CaPS3 [R-3, No. 148], +4.5% [1-100] uniaxial strain by r2SCAN+D3(BJ) => volume 23.9 Å³/atom
YbI2 [Pnma, No. 62], at the lattice parameters of EuI2 by PBEsol => electron effective mass 0.50 m_e
NiMg4O5 [C2/m, No. 12], parallel magnetic moments by WC => largest spin moment on one atom 1.556 μB
PdHf2Cr [Fm-3m, No. 225] by HSE06 => theoretical band gap 0.00 eV
Co4TaSi5 [P4/mmm, No. 123], at the lattice parameters of TaCo4Al5 by r²SCAN => magnetic moment 0.36 μB/atom
LuCs3F6 [Fm-3m, No. 225] by SCAN+rVV10 => theoretical smallest direct gap 5.576 eV
α-Si3N4 by PBEsol => hole mass (harmonic mean over directions) 1.350 m_e
AsOFCl2 [P21/c, No. 14] by r2SCAN+D3(BJ) => volume 22.3 Å³/atom